Calculations on Ag2CdSnSSe3 [Aem2] with r2SCAN meta-GGA yield a mass per unit volume of 5.446 g/cm3, a mean nearest-neighbour distance of 2.524 Å, an a of 8.364 Å, a b-axis length of 8.499 Å and a lattice constant c of 12.28 Å. Calculations on As3SeS2Cl3 [P1] (P1 order with 53% unlike pairs) with rVV10 yield a mass per unit volume of 3.510 g/cm3, a mean nearest-neighbour distance of 2.456 Å, an a of 6.636 Å, a b-axis length of 6.641 Å and a lattice constant c of 12.32 Å. Calculations on MgCd5Se6 [C222] with HSE06 hybrid DFT yield a mass per unit volume of 5.140 g/cm3, a mean nearest-neighbour distance of 2.626 Å, an a of 6.110 Å, a b-axis length of 18.35 Å, a lattice constant c of 6.110 Å and a mean distance between the selenium site and the 4 closest atoms of 2.647 Å. Calculations on In4AlP4Sb [Imm2] with r2SCAN meta-GGA yield a mass per unit volume of 4.638 g/cm3, a mean nearest-neighbour distance of 2.542 Å, an a of 4.201 Å, a b-axis length of 4.202 Å, a lattice constant c of 29.68 Å and a mean distance between the aluminum site and the 4 closest atoms of 2.428 Å. With r2SCAN meta-GGA, we obtain for In4AsSb3 [Amm2] a mass per unit volume of 5.560 g/cm3 and a mean nearest-neighbour distance of 2.749 Å. Calculations on Sc2In3Al2N7 [I4mm] with r2SCAN meta-GGA yield a mass per unit volume of 6.181 g/cm3, a mean nearest-neighbour distance of 2.149 Å, an a of 3.175 Å, a lattice constant c of 31.25 Å and a mean distance between the aluminum site and the 6 closest atoms of 2.204 Å. Calculations on Sc2Ir2Zn [Immm] with r2SCAN meta-GGA yield a mass per unit volume of 10.19 g/cm3, a mean nearest-neighbour distance of 2.621 Å, an a of 4.069 Å, a b-axis length of 5.665 Å, a lattice constant c of 7.632 Å and a d_avg (Ir site to first-shell neighbours) of 2.547 Å. Calculations on NbAg3Zn2 [P4/mmm] with r2SCAN meta-GGA yield a mass per unit volume of 9.384 g/cm3, a mean nearest-neighbour distance of 2.776 Å, an a of 2.830 Å, a lattice constant c of 12.09 Å and a mean distance between the silver site and the 12 closest atoms of 2.838 Å. Calculations on Zr3Ti2VCu2 [C2] with r2SCAN meta-GGA yield a mass per unit volume of 6.482 g/cm3, a mean nearest-neighbour distance of 2.650 Å, an a of 7.329 Å, a b-axis length of 7.279 Å, a lattice constant c of 5.261 Å and a β (conventional cell) of 91.77 deg. Calculations on Ta3Ru3Cu4 [P3m1] with r2SCAN meta-GGA yield a mass per unit volume of 12.65 g/cm3, a mean nearest-neighbour distance of 2.674 Å, an a of 2.736 Å, a lattice constant c of 22.28 Å and a mean distance between the ruthenium site and the 12 closest atoms of 2.702 Å. With r2SCAN meta-GGA, we obtain for In3GaAl2P6 [C222] a mass per unit volume of 3.952 g/cm3, a mean nearest-neighbour distance of 2.424 Å, an a of 5.669 Å, a b-axis length of 17.01 Å, a lattice constant c of 5.700 Å and a mean distance between the phosphorus site and the 4 closest atoms of 2.461 Å. Calculations on GaBSb2 [R3m] with r2SCAN meta-GGA yield a mass per unit volume of 5.766 g/cm3, a mean nearest-neighbour distance of 2.402 Å, an a of 4.023 Å, a lattice constant c of 39.96 Å and a d_avg (Sb site to first-shell neighbours) of 2.463 Å. Calculations on PdIn4 [I41/a] with GGA-PBEsol yield a mass per unit volume of 8.300 g/cm3, a mean nearest-neighbour distance of 2.755 Å, an a of 6.068 Å, a lattice constant c of 12.30 Å and a mean distance between the palladium site and the 8 closest atoms of 2.759 Å. With r2SCAN meta-GGA, we obtain for Ba2NiAl [R3m] a mass per unit volume of 4.036 g/cm3, a mean nearest-neighbour distance of 2.949 Å, an a of 4.348 Å, a lattice constant c of 27.17 Å and a mean distance between the nickel site and the 3 closest atoms of 2.510 Å. With r2SCAN meta-GGA, we obtain for ZrIr7 [Fm-3m] (+2% axial strain in the [110] direction) a mass per unit volume of 19.85 g/cm3, a mean nearest-neighbour distance of 2.755 Å, a d_min(Zr–first shell) of 2.755 Å, a longest Zr bond length in the first coordination shell of 2.816 Å and an average lateral strain of -0.474 %. With HSE06 hybrid DFT, we obtain for zinc-blende SiGe [F-43m] (+2% axial strain in the [001] direction) a mass per unit volume of 3.880 g/cm3, a mean nearest-neighbour distance of 2.410 Å, a d_min(Ge–first shell) of 2.410 Å, a longest Ge bond length in the first coordination shell of 2.410 Å and an average lateral strain of -0.482 %. With r2SCAN meta-GGA, we obtain for BaCaTaNbO6 [F-43m] (+1% axial strain in the [001] direction) a mass per unit volume of 6.802 g/cm3, a mean nearest-neighbour distance of 2.183 Å, a d_min(Ca–first shell) of 2.858 Å, a longest Ca bond length in the first coordination shell of 2.875 Å and an average lateral strain of -0.215 %. Calculations on Mn2NiMg3 [P4/mmm] with GGA-PBEsol yield a mass per unit volume of 4.361 g/cm3, a mean nearest-neighbour distance of 2.699 Å, an a of 2.935 Å, a lattice constant c of 10.67 Å and a mean distance between the magnesium site and the 12 closest atoms of 2.802 Å. Calculations on HgTe [P63/mmc] (pressure: 0.5 GPa) with GGA-PBEsol yield a mass per unit volume of 8.231 g/cm3 and a volume strain εV of -1.527 %. When HgTe (F-43m) at ambient pressure is measured, the density is 8.17 g/cm³. Calculations on Li5SbO4 [C2/m] with r2SCAN meta-GGA yield a mass per unit volume of 3.329 g/cm3, a mean nearest-neighbour distance of 1.981 Å, an a of 4.756 Å, a b-axis length of 9.953 Å, a lattice constant c of 4.724 Å and a β (conventional cell) of 100.4 deg. Calculations on CdBi2S4 [R-3m] with r2SCAN+D3(BJ) yield a mass per unit volume of 6.432 g/cm3, a mean nearest-neighbour distance of 2.719 Å, an a of 3.982 Å, a lattice constant c of 37.15 Å and a mean distance between the cadmium site and the 6 closest atoms of 2.731 Å. With r2SCAN meta-GGA, we obtain for InAl5AsSb5 [P3m1] a mass per unit volume of 4.410 g/cm3, a mean nearest-neighbour distance of 2.637 Å, an a of 4.356 Å, a lattice constant c of 21.39 Å and a mean distance between the arsenic site and the 4 closest atoms of 2.574 Å. With GGA-PBEsol, we obtain for Ce2SeH4 [R-3m] a mass per unit volume of 6.398 g/cm3, a mean nearest-neighbour distance of 2.374 Å, an a of 3.875 Å, a lattice constant c of 21.75 Å and a mean distance between the cerium site and the 7 closest atoms of 2.343 Å. Calculations on Ga5N2P2As [F222] with r2SCAN meta-GGA yield a mass per unit volume of 5.120 g/cm3 and a mean nearest-neighbour distance of 2.187 Å. With r2SCAN meta-GGA, we obtain for FeCSi [C2/m] (AFM, alternating (010) planes) a mass per unit volume of 5.590 g/cm3 and a mean nearest-neighbour distance of 1.885 Å. With r2SCAN meta-GGA, we obtain for Co2AgCu [I-4m2] a mass per unit volume of 9.443 g/cm3, a mean nearest-neighbour distance of 2.482 Å, an a of 5.254 Å and a lattice constant c of 14.74 Å. With r2SCAN meta-GGA, we obtain for Sr3HfGeO7 [I4mm] a mass per unit volume of 6.402 g/cm3, a mean nearest-neighbour distance of 2.101 Å, an a of 4.006 Å, a lattice constant c of 20.23 Å and a mean distance between the germanium site and the 6 closest atoms of 1.950 Å. With r2SCAN meta-GGA, we obtain for CuGaSeS [P-4] a mass per unit volume of 5.027 g/cm3, a mean nearest-neighbour distance of 2.335 Å, an a of 5.465 Å, a lattice constant c of 10.81 Å and a mean distance between the gallium site and the 4 closest atoms of 2.364 Å. Calculations on NbPt [Pm-3m] with r2SCAN meta-GGA yield a mass per unit volume of 14.15 g/cm3, a mean nearest-neighbour distance of 2.800 Å, an a of 3.233 Å and a minimum Pt–neighbor distance d_min of 2.800 Å. Calculations on Ti3PtS8 [P-3m1] with r2SCAN+D3(BJ) yield a mass per unit volume of 4.306 g/cm3, a mean nearest-neighbour distance of 2.411 Å, an a of 3.444 Å, a lattice constant c of 22.35 Å and a mean distance between the titanium site and the 6 closest atoms of 2.426 Å. With HSE06 hybrid DFT, we obtain for TiO2 [P63/mmc] a mass per unit volume of 1.843 g/cm3, a mean nearest-neighbour distance of 1.801 Å, an a of 5.884 Å, a lattice constant c of 9.597 Å and a mean distance between the titanium site and the 4 closest atoms of 1.801 Å. Experimentally, TiO2 (rutile, P42/mnm) has a density of 4.2 g/cm³ (specific gravity). With r2SCAN meta-GGA, we obtain for CoNi5Ti [I4mm] a mass per unit volume of 8.405 g/cm3, a mean nearest-neighbour distance of 2.465 Å, an a of 2.544 Å, a lattice constant c of 24.44 Å and a mean distance between the titanium site and the 12 closest atoms of 2.599 Å.